First-principles data

amorphous SiO2 with 4.1 OH per nm², MoCl5 adsorbed on a full inhibitor layer of phenylphosphonic acid (bound by PhPO3H2 + OH* → PC6H6O3* + H2O; 3.4 per nm²), less one molecule per cell,, 1.45 nm² cell by optB88-vdW//r²SCAN+rVV10 (remark: not checked against measurements; one patch of a glass that a learned potential made; the slab has a lower form) → molecular adsorption energy (negative if bound) -1.89 eV
bare TiN(100), tricarbonyl(2,3-dimethylbutadiene)ruthenium adsorbed on a full inhibitor layer of trimethoxy(propyl)silane (bound by Si(nPr)(OMe)3 → SiC5H13O2* + CH3O*; 1.7 per nm²), 1.78 nm² cell by r²SCAN+rVV10 (remark: not checked against measurements; its electronic state is in doubt) → molecular adsorption energy (negative if bound) -0.58 eV